Computed values

With r2SCAN on HSE06 geometries, we obtain for an O vacancy (V_O) in α-aluminum oxide (R-3c, No. 167) (charge -1, spin 1/2, about C1 symmetry, nucleus: O with 4 Al at 1.81 to 2.02 Å, 4.29 Å from the atom with the most spin) (remark: this charge is never the stable one; in a test radical the isotropic part was over 25% off the all-electron value) an isotropic ¹⁷O hyperfine coupling a of -83.1 MHz and an axial ¹⁷O hyperfine coupling b (A∥ = a + 2b) of -6.89 MHz.
Calculations on a vacancy of O in monoclinic HfO2 (P21/c) (charge -1, spin 1/2, on the O site with 4 Hf at a mean 2.20 Å, about C1 symmetry, nucleus: O with 4 Hf at 2.12 to 2.24 Å, 3.91 Å from the atom with the most spin) with PBEsol on HSE06 geometries yield an isotropic ¹⁷O hyperfine coupling a of -2.10 MHz, an axial ¹⁷O hyperfine coupling b (A∥ = a + 2b) of -3.76 MHz, a quadrupole coupling eQVzz/h of ¹⁷O of -1.38 MHz and a net spin on the atom (in its Voronoi cell) of 0.054 electrons.
Calculations on a Ge–C defect pair (Ge_Si–C_Si) in alpha-quartz silicon dioxide (charge -1, spin 1/2, about C1 symmetry, nucleus: O with 1 C at 1.32 Å and 1 Ge at 2.00 Å, 2.0 Å from the atom with the most spin) with PBEsol on HSE06 geometries (remark: this charge is never the stable one) yield an isotropic ¹⁷O hyperfine coupling a of -124 MHz, an axial ¹⁷O hyperfine coupling b (A∥ = a + 2b) of -31.7 MHz, a quadrupole coupling eQVzz/h of ¹⁷O of -8.48 MHz and a net spin on the atom (in its Voronoi cell) of 0.190 electrons.
With r2SCAN on HSE06 geometries, we obtain for an O vacancy (V_O) in HZO (Pc, No. 7) (polar orthorhombic phase, Hf and Zr in alternate (001) planes, charge -1, spin 1/2, on the O site with 2 Hf and 2 Zr at a mean 2.19 Å, about C1 symmetry, nucleus: O with 2 Hf at 2.04 to 2.12 Å and 1 Zr at 2.15 Å, 4.39 Å from the atom with the most spin) (remark: in a test radical the isotropic part was over 25% off the all-electron value) an isotropic ¹⁷O hyperfine coupling a of -8.74 MHz and an axial ¹⁷O hyperfine coupling b (A∥ = a + 2b) of -2.18 MHz.
Calculations on substitutional Ni on the Ga site (Ni_Ga) in monoclinic gallium(III) oxide (charge 0, spin 1/2, on the Ga site with 6 O at a mean 2.00 Å, about C1 symmetry, nucleus: O with 2 Ga at 1.85 to 1.96 Å and 1 Ni at 1.91 Å, 1.91 Å from the atom with the most spin) with hybrid DFT (HSE06) yield an isotropic ¹⁷O hyperfine coupling a of -15.4 MHz, an axial ¹⁷O hyperfine coupling b (A∥ = a + 2b) of 1.49 MHz, a quadrupole coupling eQVzz/h of ¹⁷O of 6.79 MHz, a field-gradient asymmetry η of 0.55, a net spin on the atom (in its Voronoi cell) of -0.015 electrons and a net s spin on the atom (in its PAW sphere) of 0.001 electrons.
With DD-PBE0 on HSE06 geometries, we obtain for substitutional Fe on the Zr site (Fe_Zr) in baddeleyite (zirconium dioxide) (charge -1, spin 5/2, about C1 symmetry, nucleus: O with 3 Zr at 2.12 to 2.20 Å and 1 Fe at 2.34 Å, 2.34 Å from the atom with the most spin) an isotropic ¹⁷O hyperfine coupling a of -6.22 MHz, an axial ¹⁷O hyperfine coupling b (A∥ = a + 2b) of -1.77 MHz, a quadrupole coupling eQVzz/h of ¹⁷O of -1.13 MHz and a net spin on the atom (in its Voronoi cell) of 0.043 electrons.
With hybrid DFT (HSE06), we obtain for a N–Li defect pair (N_O–Li_Zn) in IGZO (P2/m, No. 10) (Ga and Zn ordered in rows, charge -1, spin 1/2, on the O site with 2 Ga and 2 Zn at a mean 2.03 Å, about Cs symmetry, nucleus: O with 1 Zn at 2.05 Å and 3 In at 2.15 Å, 2.9 Å from the atom with the most spin) an isotropic ¹⁷O hyperfine coupling a of -8.01 MHz, an axial ¹⁷O hyperfine coupling b (A∥ = a + 2b) of -3.40 MHz, a quadrupole coupling eQVzz/h of ¹⁷O of 0.90 MHz, a field-gradient asymmetry η of 0.04, a net spin on the atom (in its Voronoi cell) of 0.017 electrons and a net s spin on the atom (in its PAW sphere) of 0.001 electrons.
Calculations on a Si–N defect pair (Si_In–N_O) in bixbyite indium(III) oxide (charge +1, spin 1/2, on the In site with 6 O at a mean 2.19 Å, about C1 symmetry, nucleus: O with 1 Si at 1.68 Å and 2 In at 2.44 to 2.45 Å, 2.86 Å from the atom with the most spin) with r2SCAN on HSE06 geometries (remark: this charge is never the stable one; in a test radical the isotropic part was over 25% off the all-electron value) yield an isotropic ¹⁷O hyperfine coupling a of -6.14 MHz and an axial ¹⁷O hyperfine coupling b (A∥ = a + 2b) of -4.90 MHz.